According to r2SCAN with HSE06 band edges, an O vacancy defect in Bi1 Cu2 La1 O2 S2 (No. 99) (remark: further charges may be stable) has a transition level above valence band (+2/0) of 0.85 eV and a transition level below conduction band (+2/0) of 0.57 eV.
At the PBE0 level, H in an interstitial position paired with an O vacancy defect in α-Al2O3 (remark: the atom fills the vacancy) shows a binding energy (positive if they attract) (v_O(0) + H_i(+1) → v_O–H_i(+1)) of 3.42 eV.